{"formula": "InS", "sg": "I4/mcm", "xc": "DFT-PBE", "formation energy from the elements [eV atom⁻¹]": -0.5, "observed": "InS (Pnnm): formation enthalpy -138.1 kJ/mol, or -0.7157 eV/atom (298.15 K)"}
{"formula": "Ca1 Cs2 O12 V4", "sg": "P4/mmm, #123", "xc": "PBE+U", "formation energy from the elements [eV atom⁻¹]": -2.6}
{"formula": "Ge1 Si7", "sg": "Cm, #8", "case": "initial symmetry: Cm (No. 8)", "xc": "DFT-PBEsol", "formation energy from the elements [eV atom⁻¹]": 0.0}
{"formula": "C2 Co1 Ni1 O6", "sg": "R-3, #148", "xc": "DFT-PBE", "formation energy from the elements [eV atom⁻¹]": -1.1}
{"formula": "SnSb", "sg": "P6/mmm", "xc": "SCAN", "formation energy from the elements [eV atom⁻¹]": 0.1}
{"formula": "Ba2 Nb1 O6 Sc1", "sg": "Amm2, #38", "xc": "RPBE", "remark": "doubtful: it includes the strain energy of another functional's geometry", "formation energy from the elements [eV atom⁻¹]": -3.0}
{"formula": "Sr4V2Fe7O17", "sg": "C2", "xc": "PBE+U", "formation energy from the elements [eV atom⁻¹]": -2.2}
{"formula": "Ag1 Au1 In1", "sg": "F-43m, #216", "xc": "DFT-r2SCAN", "remark": "doubtful: it includes the strain energy of another functional's geometry", "formation energy from the elements [eV atom⁻¹]": -0.1}
{"formula": "Ba1 Hf1 O2 S1", "sg": "P4/mmm, #123", "xc": "DFT-PBEsol", "formation energy from the elements [eV atom⁻¹]": -2.8}
{"formula": "Ti2NbMoC4", "sg": "P2/m", "xc": "DFT-PBE", "formation energy from the elements [eV atom⁻¹]": -0.6}
{"formula": "antiperovskite Ca3PbO", "sg": "Pm-3m, #221", "xc": "r2SCAN+rVV10", "formation energy from the elements [eV atom⁻¹]": -1.8}
{"formula": "Ni1 Ru1 Si2 Zr1", "sg": "I-4m2, #119", "xc": "SCAN", "remark": "doubtful: it includes the strain energy of another functional's geometry", "formation energy from the elements [eV atom⁻¹]": -0.8}
{"formula": "Al3 N1 P1 Sb1", "sg": "P3m1, #156", "xc": "WC", "remark": "doubtful: it includes the strain energy of another functional's geometry", "formation energy from the elements [eV atom⁻¹]": -0.3}
{"formula": "Al8As5Sb3", "sg": "Cm", "xc": "DFT-r2SCAN", "remark": "doubtful: it includes the strain energy of another functional's geometry", "formation energy from the elements [eV atom⁻¹]": -0.5}
{"formula": "Ga1 N8 Sc6 Y1", "sg": "Pmm2, #25", "xc": "MACE-MPA-0 (machine-learned potential)", "formation energy from the elements [eV atom⁻¹]": -1.6}
{"formula": "RuCoNi2", "sg": "C2/m", "xc": "DFT-PBE", "formation energy from the elements [eV atom⁻¹]": 0.2}
{"formula": "WMoSi4", "sg": "P2", "xc": "DFT (LDA)", "remark": "doubtful: it includes the strain energy of another functional's geometry", "formation energy from the elements [eV atom⁻¹]": -0.5}
{"formula": "W2MoC3Si3", "sg": "I4mm", "xc": "DFT-r2SCAN", "formation energy from the elements [eV atom⁻¹]": 0.4}
{"formula": "Cd2SSe", "sg": "P3m1", "xc": "DFT (LDA)", "formation energy from the elements [eV atom⁻¹]": -0.6}
{"formula": "As1 Cd2 I1", "sg": "P3m1, #156", "xc": "r2SCAN+D3(BJ)", "remark": "doubtful: it includes the strain energy of another functional's geometry", "formation energy from the elements [eV atom⁻¹]": -0.4}
{"formula": "C1 Mn1 P1", "sg": "Pmm2, #25", "xc": "DFT-PBE", "formation energy from the elements [eV atom⁻¹]": 0.5}
{"formula": "ZrSi5N8", "sg": "Pm", "xc": "MACE-MPA-0 (machine-learned potential)", "formation energy from the elements [eV atom⁻¹]": -1.0}
{"formula": "Ho4 Mn1 S7", "sg": "Cm, #8", "xc": "DFT-PBE", "formation energy from the elements [eV atom⁻¹]": -2.1}
{"formula": "Cu2 In1 O4 Sc1", "sg": "C2/m, #12", "xc": "MACE-MPA-0 (machine-learned potential)", "formation energy from the elements [eV atom⁻¹]": -1.9}
{"formula": "As6 In7 Sb1", "sg": "R3m, #160", "xc": "DFT-PBE", "remark": "doubtful: it includes the strain energy of another functional's geometry", "formation energy from the elements [eV atom⁻¹]": -0.2}
{"formula": "MgS2", "sg": "R-3m", "case": "started as R-3m", "xc": "DFT-PBE", "formation energy from the elements [eV atom⁻¹]": -0.8}
{"formula": "In4 Ni5 Sn1", "sg": "Cm, #8", "xc": "DFT (LDA)", "remark": "doubtful: it includes the strain energy of another functional's geometry", "formation energy from the elements [eV atom⁻¹]": 0.0}
{"formula": "Ag2 Co1 K1 O3", "sg": "Pnma, #62", "xc": "PBE+U", "formation energy from the elements [eV atom⁻¹]": -0.9}
{"formula": "antiperovskite Mn3GaC", "case": "ferromagnetically ordered", "xc": "PW91", "remark": "doubtful", "formation energy from the elements [eV atom⁻¹]": -0.1}
{"formula": "Ge1 Se4 Ti1", "sg": "Cmmm, #65", "xc": "DFT (LDA)", "remark": "doubtful: it includes the strain energy of another functional's geometry", "formation energy from the elements [eV atom⁻¹]": -0.5}
{"formula": "Mo1 N2 V1", "sg": "P63/mmc, #194", "xc": "DFT-r2SCAN", "remark": "doubtful: it includes the strain energy of another functional's geometry", "formation energy from the elements [eV atom⁻¹]": -1.0}
{"formula": "Hf3 N4 Zr1", "sg": "C2/c, #15", "xc": "PET-OMAD-S (machine-learned potential)", "formation energy from the elements [eV atom⁻¹]": -2.0}